{"compound": "cubic SrTiO3", "space_group": "Pm-3m", "system": "Mn on Sr's site", "method": "HSE06", "nearest-neighbor Mn-O distance (charge state +3) [Å]": 1.77, "manganese displacement from the lattice site in the +3 charge state [Å]": 1.14, "nearest-neighbor Mn-O distance (charge state +2) [Å]": 1.77, "manganese displacement from the lattice site in the +2 charge state [Å]": 1.16, "nearest-neighbor Mn-O distance (charge state +1) [Å]": 1.95, "manganese displacement from the lattice site in the +1 charge state [Å]": 0.98}
{"compound": "ZrSiO4", "space_group": "I4_1/amd", "system": "manganese incorporated on the silicon sublattice", "method": "r2SCAN", "nearest-neighbor Mn-O distance (charge state +2) [Å]": 1.64, "manganese displacement from the lattice site in the +2 charge state [Å]": 0.00, "nearest-neighbor Mn-O distance (charge state +1) [Å]": 1.68, "manganese displacement from the lattice site in the +1 charge state [Å]": 0.00, "nearest-neighbor Mn-O distance (charge state 0) [Å]": 1.75, "manganese displacement from the lattice site in the 0 charge state [Å]": 0.00}